First-principles data

[MACE-MPA-0 (machine-learned potential)] CdZnSc4O8 (F-43m) (remark: without LO-TO splitting): top zone-centre optical mode = 622 1/cm
[PBE] PbSe, free-standing 2D crystal: E_vac − E_VBM = 4.51 eV
[revPBE] Cd2Zn3Se4Te (Imm2), +1.5% biaxial strain in the (001) plane: volume = 29.1 Å3/atom
[PBEsol] Sn2SO5 (C2/m) (remark: without LO-TO splitting): top zone-centre optical mode = 1036 1/cm
[HSE06@PBE] γ-InSe, P = 4.5 GPa: calculated Eg = 1.19 eV; vs observed: InSe (rhombohedral, R3m) at ambient pressure: band gap 1.32 eV (indirect)
[PBE] HfS (P63mc): incompressibility = 102 GPa
[PBE] CrMnSi2 (P2_1), uniaxially strained by +1% along [010]: unit-cell edge length a = 4.566 Å, unit cell dimension b = 4.590 Å, c = 4.574 Å, mass per unit volume = 5.651 g/cm³, avg. NN distance rNN = 2.311 Å, shortest Mn nearest-neighbour distance = 2.288 Å
[PBE+D3(BJ)] Bi2SbS3 (P3m1): volume = 26.0 Å3/atom